α-quartz GeO2 (P3221), (0001) surface, 5.8 Å film
functional: rev-vdW-DF2
EA: 6.38 eV

Bi₂Sb₂S₃Te₃, 2D slab
functional: DFT-PBE
remark: doubtful
EA: 5.13 eV